First-principles data

We ran rev-vdW-DF2 on a freestanding buckled arsenene monolayer with one adsorbed Ni atom and found that its most stable charge with Fermi level in mid gap is 0.00 e. When substrate-free 1L-WSi2N4 with one adsorbed Au atom is calculated with rev-vdW-DF2, the most stable charge with Fermi level in mid gap is -1 e.